CaMg7 (space group P-6m2) by DFT (r2SCAN) → elastic constant C11 45.4 GPa, elastic constant C12 38.0 GPa, elastic constant C13 17.8 GPa, elastic constant C33 72.2 GPa, elastic constant C44 19.5 GPa
HgUI6 (space group P-1, #2) by hybrid DFT (HSE06) → computed Eg 2.2 eV